First-principles data

crystal & space group & case & method & remark & total magnetization of the cell [μ_B] & maximum site-projected spin moment [μ_B] \\
\hline
MgScAlO$_{4}$ & #160 & Sn$_{Al}$, +0.5% biaxial strain in the (0001) plane (indexed on the ordered cell), 1 in 4 & PBE & doubtful & 0.123 & 0.034 \\
CaF2 & Fm-3m & neutral F vacancy, 24-atom cell & PBE & - & 1 & 0.031 \\
zinc oxide & #139 & Fe$_{Zn}$, biaxial ε$_{∥}$ = -0.8% on (001), 25% Fe & LDA+U & doubtful: the moment doesn't fit the electron count, so bands are partly filled on this k-mesh & 4.101 & 3.680 \\
InAl$_{2}$As$_{3}$ & #156 & Si$_{Al}$ (site 2 of 2), sublattice concentration 1/8 & PW91 & doubtful & 0.491 & 0.067 \\
SnBiSbTe$_{4}$ & - & neutral Bi$_{Sn}$ in a sheet, supercell size: 28 atoms & PBEsol & doubtful & 0.002 & 0.001 \\
HfO$_{6}$RuSr$_{2}$ & I4/m & substitutional F impurity at the O site (F$_\text{O}$) (4-fold site), 16.7% F & PBE & - & 1 & 0.726 \\
In3As2Sb & P3m1 & neutral Sb vacancy, 24-atom cell & PBEsol & doubtful: the moment doesn't fit the electron count, so bands are partly filled on this k-mesh & 0.508 & 0.048 \\
MgZn2O3 & P63mc & Fe substituting for Zn (site 1 of 2), 1 in 12 & PBEsol & doubtful: the moment doesn't fit the electron count, so bands are partly filled on this k-mesh & 4.36 & 3.621 \\
GeSi5N8 & Pm & C substituting for N (site 7 of 8), 6.25% C & PBEsol & - & 0.999 & 0.341 \\
ordered Ge$_{1.5}$Si$_{1.5}$N$_{4}$ & #6 & neutral Vac$_{Ge}$ (site 3 of 3), supercell size: 28 atoms & PBEsol & - & 4 & 0.639 \\
GaAl3O6 & R3 & neutral Ga vacancy, 40-atom cell & LDA & - & 3 & 0.421 \\
ScInAl2O6 & R3 & Ti substituting for Sc, 1 in 4 & PBEsol & - & 0.936 & 0.755 \\